DFT results

At the LDA level, a sheet of CrSe2 (+1% uniaxial strain in its plane, at right angles to a shortest lattice vector) shows an electron work function of 5.68 eV. At the PBEsol level, a nanosheet of ZrSnSe4 shows an electron work function of 5.83 eV. According to r2SCAN, a sheet of WZrS4 (+1% uniaxial strain in its plane, at right angles to a shortest lattice vector) has an electron work function of 6.23 eV. According to PBE, a nanosheet of HfSnS2Se2 (+2% uniaxial strain in its plane, at right angles to a shortest lattice vector, other dimensions held) (remark: doubtful) has an electron work function of 6.18 eV. At the PBEsol level, a nanosheet of ordered Sn0.5Ge0.5Te2 shows an electron work function of 4.99 eV. At the PBEsol level, a nanosheet of TaSnS4 (on the lattice of TaSnSe4) shows an electron work function of 5.60 eV. At the PBE level, a nanosheet of Hf2TaS2Se4 (+0.75% biaxial strain in its plane) shows an electron work function of 5.04 eV. According to PBE, a sheet of WS2 (remark: doubtful) has an electron work function of 5.61 eV. At the PBEsol+D3(BJ) level, a sheet of Cu2Ga2SeSTe2 (remark: doubtful) shows an electron work function of 4.60 eV. According to r2SCAN+SOC, a nanosheet of Ta4WS10 has an electron work function of 5.97 eV. At the HSE06 level, a nanosheet of Ta3CrSe8 (remark: doubtful: this k-mesh is coarse for a metal) shows an electron work function of 4.78 eV. At the PBE level, a nanosheet of LiNiI4 shows an electron work function of 5.41 eV. At the LDA level, a nanosheet of ZrSeTe shows an electron work function of 5.13 eV. At the PBE level, a sheet of TaSe2 (+1% uniaxial strain in its plane, at right angles to a shortest lattice vector) shows an electron work function of 5.42 eV. According to SCAN, a nanosheet of Mo2TaS5Se (remark: doubtful) has an electron work function of 5.81 eV. According to PBE+D3(BJ), a nanosheet of Sr2CuO2I2 (+1% biaxial strain in its plane) has an electron work function of 5.97 eV.